HSE predicts that H_i near the o-Hf0.5Zr0.5O2(100)/a-Al2O3 interface (3.5 Å deep in the amorphous Al2O3 measured from interface #1, number of bonds: 1 to O for charge +1 e, 2 to Al for charge -1 e) (remark: one site in one model; this method missed its lab check) has an isotropic HFCC (1H) of the atom with the largest spin population, charge state 0 of 1039.5 MHz.